DFT results

Q: What does rev-vdW-DF2 give for decomposition of adsorbed SiF₃CH₃ to adsorbed CH₃ and adsorbed SiF₃ on the Pt(111) surface?
A: The TS C···Si distance (bond cleavage) is 2.01 angstrom, the abs(ν_imag) at the TS, rigid slab is 154 cm⁻¹, the Q_ads^TS (Bader, net) is 0.11 e and the change in forward activation energy on including zero-point energy is -0.05 eV.

Task: estimate the PBEsol result for a C monomer on Mo(211) (remark: not checked against measurements).
Answer: adatom adsorption energy, E_ads = E(slab+atom) − E(slab) − E(atom) -8.107 eV

Task: estimate the BEEF-vdW on rev-vdW-DF2 geometries result for an ordered monolayer of the silanetriol C10H7F17O3Si (O-H* + R-Si(OH)3 → O-Si(OH)2R* + H2O, R = 1H,1H,2H,2H-perfluorodecyl) on hydroxylated wurtzite ZnO(0001), with 5.6 bridging OH per nm² (remark: this kind of calculation missed its lab check; the polar slab has an unscreened field; the silanes aren't cross-linked; at one density or more, protons moved, so the layer isn't quite the equation's product; at one density or more, includes a rearrangement of the surface).
Answer: surface density that minimises the energy per adsorbed molecule (2.22, 2.77 and 3.7 compared) 2.77 molecules/nm²

Q: What does ωB97M-V/C-PCM//B3LYP-D4 give for Al-O scission by HO₂⁻(aq) (no O-O scission in the anion, Al₂O₃ modeled as the cluster Al(OH)₂(H₂O)-OAl(OH)₂(H₂O)) (3 further explicit waters, etchant at 1 mol/L, a path on which the metal first binds the new group) (remark: this method missed its lab check; the change with temperature is unreliable; the metal has fewer neighbors than in many solids, so may react far more easily than its film; the metal may hold too few waters; ωB97M-V's barriers on metals are below measured ones; forms with a further bridge, which can be much lower, were left out)?
A: The common logarithm of the transition-state theory (TST) rate per bond per second in 1 molar etchant at 80 °C is 6.3.

Task: estimate the rev-vdW-DF2 on r2SCAN+rVV10 geometries result for the reaction Si-CH3 + HBr → Si-Br + CH4 of one molecule with one Si-CH3 bond in organosilicate glass (SiCOH) with one methyl group to three Si (modelled as Si30C10O55H30) (at one 1.83 Å bond picked as typical, with the attacked Si bonded to 3 O and 1 C, and the leaving C to 3 H and 1 Si at angles of 110°, 110° and 112° to the bond) (remark: the same calculation in r2SCAN+rVV10 missed its lab check on reaction energies; the glass is a bond-switching model).
Answer: reaction energy (relative to the gas-phase molecule and pristine glass, by-product in the gas phase, negative if exothermic) -0.86 eV

Task: estimate the LAK + Landauer transport result for W_Co at the Σ3 (112)[11̄0] STGB in fluorite-type CoSi₂ (2.89 solute atoms per nm²) (remark: the same calculation in r2SCAN missed its lab check on pure metals' clean boundaries; the solute changed the boundary's structure; may not be converged).
Answer: RA_doped − RA_clean 1.08 fΩ m², resistance–area product (RA) 2.89 fΩ m², mean electron reflectance 70.0 % and Landauer–Büttiker conductance per unit area 0.2423 ×10¹⁵ S/m²

Q: What does r2SCAN give for an O atom (bonded to 1 In, 2 Ga and 1 Zn at 1.89 to 2.32 Å) in amorphous In-Ga-Zn oxide (In:Ga:Zn = 2:1:3) (defect-free, quenched sample 3) (remark: such values missed their lab check; a learned potential made the glass)?
A: The ¹⁷O quadrupolar coupling constant C_Q is -1.83 MHz and the EFG tensor asymmetry is 0.34.

Q: What does HSE06 give for a substitutional beryllium impurity at the silicon site (Be_Si) in 3C-carborundum (net spin 1 μB at charge -1 and 0 μB at charge -2)?
A: The mass-weighted lattice relaxation ΔQ between the -1 and -2 charge states is 1.15 amu^½ Å and the max. atomic displacement, -1/-2 is 0.25 angstrom.

Q: What does r2SCAN give for a Zn atom (bonded to 5 O; to 4 O without the defect; 2.71 Å from the defect) at interstitial H (charge +1; as a hydroxyl; nearest metals Ga at 2.4 Å, Zn at 2.5 Å, Zn at 2.5 Å, Zn at 2.7 Å and Zn at 2.7 Å) in amorphous Ga-Zn oxide (Ga:Zn = 1:2) (remark: not checked against measurements; a learned potential made the glass; includes a lasting rearrangement of the glass; without the cell's charged background, about 0.2 eV higher per unit of positive charge; with the core hole its sign may differ)?
A: The initial-state zinc 1s core-electron binding energy minus its mean value in the film without defects is 0.32 eV and the ΔEB(Zn 1s, initial state) with respect to the same site in the defect-free cell is -0.11 eV.

Task: estimate the r2SCAN+rVV10 with HSE06 band edges result for a substitutional phosphorus impurity at the arsenic site (P_As) in Al₄Sb₃As (P4̄3m) (an ordered alloy, with the pure elements as reservoirs) (remark: not checked against measurements).
Answer: formation energy ΔEf with the Fermi level at the center of the bandgap -0.04 eV and favored charge state for the Fermi level at the gap center 0.00 e

Task: estimate the LAK ΔSCF on r2SCAN geometries result for an O atom (of a hydroxyl; neighbours In at 2.17 Å (which has 6 O), In at 2.20 Å (6 O), In at 2.27 Å (6 O); H at 0.974 Å; 0.97 Å from the defect) at an O vacancy holding two H (charge +2; as one H on metal and a hydroxyl; the missing O was bonded to 1 In and 2 Ga; nearest metals Ga at 2.0 Å, Ga at 2.1 Å, In at 2.4 Å, In at 3.0 Å and Ga at 3.7 Å) in a-InGaO (In:Ga = 2:1) (remark: a learned potential made the glass; without the cell's charged background, about 0.2 eV higher per unit of positive charge).
Answer: XPS chemical shift ΔEb of the O 1s level relative to its mean in the defect-free film 2.42 eV

Task: estimate the HISS result for In_Hf point defect close to the interface of amorphous HfO₂ on amorphous In₃GaZn₂O₈ (0.7 Å into the amorphous HfO2 from interface 2, at a site bonded to 8 O, Fermi level at the VBM of amorphous In3GaZn2O8, against tetragonal In and hcp Hf) (remark: one site in one model; includes a wider rearrangement of the stack; a hybrid's energy for a metal is a doubtful reference; not checked against measurements).
Answer: formation energy (q = +1) 6.64 eV